Simulation summary

(001) face of silicon modified by adding 1 boron, 1 chlorine and 3 hydrogen atoms and removing 1 of the host atoms (structure no. 991321) / PBEsol / energy from the start: -3.40 eV